With r2SCAN+rVV10, we obtain for a neutral vacant oxygen site (VO) (site 2 of 5) in cadmium tin oxide CdSn7O8 (space group No. 25) (32 atoms per supercell) an average nearest-neighbor outward relaxation at the defect site of 0.163 angstrom and a maximum change in position of a host atom of 0.358 angstrom.
With PET-OMat-S (machine-learned potential), we obtain for the (001) surface of Ir2Ni (space group I4/mmm) (21.6 Å film) a γ_surf of 2.88 J m⁻².
With PBEsol, we obtain for a sodium substitutional on gallium (NaGa) in delafossite copper(I) gallium oxide (doped with 25% sodium) a total magnetization of the cell of 2 Bohr magnetons and a maximum atom-resolved spin moment of 0.295 Bohr magnetons.
With HSEsol, we obtain for a (101)-oriented surface of barium iridium arsenide BaIr2As2 (space group No. 139) (15.4 Å slab) a workfunction of 3.92 eV.
With HSE06, we obtain for an arsenic substitutional on phosphorus (AsP) in ordered GaP0.5Sb0.5 (space group No. 122) (1 out of 10) (remark: doubtful: it includes the strain energy of another functional's geometry) a ΔE_sub of 0.05 eV.
Calculations on Zn substituting for Ag (3-fold site) in Ag2SiS3 (space group P21/c) (1 in 8) with PBEsol yield a cell length a of 6.596 angstrom, a cell parameter along the b axis of 6.488 angstrom, a c-axis lattice parameter of 13.16 angstrom, an average of the 3 shortest interatomic distances from the doping site of 2.363 angstrom and a ΔV_atom/V_atom of 0.309 %.
With PBEsol, we obtain for AuCuS4 (space group P2/c) a cell volume per atom of 18.2 Å^3/atom.
Calculations on Si substituting for Ga (site 2 of 3) in La2CuGa4Al3 (space group C222) (1 in 12) with PET-OMAD-S (machine-learned potential) yield a ΔE_sub of 0.26 eV.
Calculations on a thin film exposing the (100) face of Pd8Au3 intermetallic (film thickness ~8 Å, {510}-oriented with respect to the parent cubic axes) with HSEsol yield a workfunction of 5.17 eV.
Calculations on Si substituting for Ga in L12 Fe3Ga (space group Pm-3m) (1 in 8) with PBEsol+DMFT yield a maximum long-time d-shell magnetic moment in the paramagnetic phase of 1.748 Bohr magnetons and a largest instantaneous d-electron local moment of 2.309 Bohr magnetons.
Calculations on the lead tin mercury telluride Pb2SnHgTe4 (space group No. 10) with HSE06 yield a DOS near E_F (about ±0.4 eV) of 0.180 states/eV per atom.
With HSE06, we obtain for a neutral platinum-on-tantalum antisite defect (PtTa) (next to 6 Pt, 2 Rh and 4 Ta) in Ta6RhPt5 intermetallic (space group No. 71) (supercell size: 36 atoms, reference: pure elements) (remark: doubtful: it includes the strain energy of another functional's geometry) a defect formation energy of 0.27 eV.
With r2SCAN+D3(BJ), we obtain for a gold substitutional on copper (AuCu) (4-fold site) in strontium silver copper arsenide Sr2AgCu3As4 (space group No. 21) (1 out of 9) a DOS near E_F (about ±0.4 eV) of 0.326 states/eV per atom.
Calculations on a tin substitutional on aluminum (SnAl) in scandium rhodium aluminum silicide Sc3RhAl3Si2 (space group No. 189) (1 out of 9) with PBEsol yield a DOS near E_F (about ±0.4 eV) of 0.388 states/eV per atom.
Calculations on a neutral Ga-on-Sr antisite in SrAg3Ga2 (space group P-1) (24-atom cell, from the pure elements) with MACE-MPA-0 (machine-learned potential) yield a defect formation energy of 2.33 eV.
Calculations on a neutral oxygen interstitial (O_i) in NaBa4CuC2O10 (space group No. 121) (supercell size: 36 atoms, reference: pure elements) with HSE06 yield a defect formation energy of 1.08 eV.
With LDA, we obtain for Ti2NAs(11-20) (space group No. 160) (7.8 Å slab) a theoretical bandgap energy of 0.00 eV.
With PBEsol, we obtain for TiAg2Al intermetallic (space group No. 225) a DOS near E_F (about ±0.4 eV) of 0.692 states/eV per atom.
With TASK, we obtain for a neutral antimony-on-palladium antisite defect (SbPd) (site 3 of 3) in calcium palladium antimonide Ca2Pd3Sb4 (space group No. 139) (36 atoms per supercell) a DOS near E_F (about ±0.4 eV) of 0.341 states/eV per atom.
With r2SCAN+D3(BJ), we obtain for anti-bixbyite trimagnesium dinitride a theoretical largest E_g near the Fermi energy of 2.297 eV and a theoretical energy gap between occupied and unoccupied states of 2.297 eV. As measured, it has a band gap of 2.8 eV (anti-bixbyite).
With MACE-MPA-0 (machine-learned potential), we obtain for a sulfur substitutional on nitrogen (SN) in hafnium indium gallium nitride Hf4InGaN2 (space group No. 187) (1 out of 8) a ΔE_sub of 1.77 eV.
With HSE06, we obtain for an indium substitutional on palladium (InPd) in orthorhombic palladium monosilicide (1 out of 16) a DOS near E_F (about ±0.4 eV) of 0.260 states/eV per atom.
With r2SCAN+D3(BJ), we obtain for ordered PtS0.8Se1.2 (space group No. 156) a cell length a of 3.657 angstrom and a c-axis lattice parameter of 25.88 angstrom.
Calculations on BaIrSbO6(11-20) (space group No. 149) (10.6 Å slab) with r2SCAN+D3(BJ) yield an E_vac − E_CBM of 5.12 eV.